First-principles data

Crystal; Symmetry; Method; Result
Ba3Fe2O5Te; P4/mmm; r2SCAN; "mean on site force constant (Ba) 106 N/m; mean on site force constant (Fe) 200 N/m; mean on site force constant (O) 124 N/m; mean on site force constant (Te) 73 N/m"
laurionite-type SrOHI; -; r2SCAN; "mean on site force constant (Sr) 95 N/m; mean on site force constant (O) 342 N/m; mean on site force constant (H) 277 N/m; mean on site force constant (I) 33 N/m"
Ti2La2O7; C2/m, No. 12; r2SCAN; "mean on site force constant (La) 191 N/m; mean on site force constant (Ti) 544 N/m; mean on site force constant (O) 189 N/m"
PtBaSi; P2_13, No. 198; r2SCAN; "mean on site force constant (Ba) 67 N/m; mean on site force constant (Pt) 152 N/m; mean on site force constant (Si) 151 N/m"
x-Ca2SiO4; P21/c; r2SCAN; "mean on site force constant (Ca) 147 N/m; mean on site force constant (Si) 743 N/m; mean on site force constant (O) 266 N/m"
YVO3; C2/c; r2SCAN+U; "mean on site force constant (Y) 204 N/m; mean on site force constant (V) 329 N/m; mean on site force constant (O) 185 N/m"
CaZrV2O8; I-4m2; r2SCAN; "mean on site force constant (Ca) 163 N/m; mean on site force constant (Zr) 256 N/m; mean on site force constant (V) 802 N/m; mean on site force constant (O) 247 N/m"
NaAlSe2; I4/mcm; r2SCAN; "mean on site force constant (Na) 17 N/m; mean on site force constant (Al) 170 N/m; mean on site force constant (Se) 117 N/m"
IrCu2O5; C2/c, No. 15; r2SCAN; "mean on site force constant (Cu) 204 N/m; mean on site force constant (Ir) 619 N/m; mean on site force constant (O) 208 N/m"
ZnCu3F8; P1, No. 1; r2SCAN; "mean on site force constant (Cu) 237 N/m; mean on site force constant (Zn) 180 N/m; mean on site force constant (F) 121 N/m"
Hf5BN4; I4/m, No. 87; r2SCAN; "mean on site force constant (Hf) 240 N/m; mean on site force constant (B) 281 N/m; mean on site force constant (N) 189 N/m"
CoLiPO4; C2/c, No. 15; r2SCAN+U; "mean on site force constant (Li) 60 N/m; mean on site force constant (Co) 172 N/m; mean on site force constant (P) 1001 N/m; mean on site force constant (O) 334 N/m"
huntite-type TbAl3B4O12; -; r2SCAN; "mean on site force constant (Tb) 224 N/m; mean on site force constant (Al) 318 N/m; mean on site force constant (B) 644 N/m; mean on site force constant (O) 380 N/m"
Ru7Ta; P-6m2, No. 187; r2SCAN; "mean on site force constant (Ta) 204 N/m; mean on site force constant (Ru) 207 N/m"
Pb2TeO5; C2/c, No. 15; r2SCAN; "mean on site force constant (Pb) 103 N/m; mean on site force constant (Te) 638 N/m; mean on site force constant (O) 179 N/m"
VKH2Cl8; P-1, No. 2; r2SCAN+rVV10; "mean on site force constant (K) 22 N/m; mean on site force constant (V) 210 N/m; mean on site force constant (H) 135 N/m; mean on site force constant (Cl) 102 N/m"
EuMg2Sb2; P-3m1; r2SCAN+rVV10; "mean on site force constant (Eu) 61 N/m; mean on site force constant (Mg) 70 N/m; mean on site force constant (Sb) 98 N/m"
BaNi2(AsO4)2; R-3; r2SCAN+U; "mean on site force constant (Ba) 59 N/m; mean on site force constant (Ni) 214 N/m; mean on site force constant (As) 768 N/m; mean on site force constant (O) 256 N/m"
Cu2GeO3; Cc, No. 9; r2SCAN; "mean on site force constant (Cu) 104 N/m; mean on site force constant (Ge) 512 N/m; mean on site force constant (O) 241 N/m"
CrV2Se2S4; Pc; r2SCAN+rVV10; "mean on site force constant (Cr) 229 N/m; mean on site force constant (V) 221 N/m; mean on site force constant (Se) 146 N/m; mean on site force constant (S) 152 N/m"
cubic perovskite MgRbF3; Pm-3m, No. 221; r2SCAN; "mean on site force constant (Rb) 73 N/m; mean on site force constant (Mg) 166 N/m; mean on site force constant (F) 92 N/m"
ZnBa2S2F2; P-4m2, No. 115; r2SCAN; "mean on site force constant (Ba) 107 N/m; mean on site force constant (Zn) 80 N/m; mean on site force constant (S) 83 N/m; mean on site force constant (F) 69 N/m"
AgF2; Pbcn, No. 60; r2SCAN+rVV10; "mean on site force constant (Ag) 197 N/m; mean on site force constant (F) 90 N/m"
NaC3H2O3N3·H2O; P-1, No. 2; r2SCAN+rVV10; "mean on site force constant (Na) 59 N/m; mean on site force constant (C) 897 N/m; mean on site force constant (O) 472 N/m; mean on site force constant (N) 740 N/m; mean on site force constant (H) 249 N/m"